DFT results

[RPA@r2SCAN] TiVMoIr (F-43m, No. 216): E_f = -0.55 eV/atom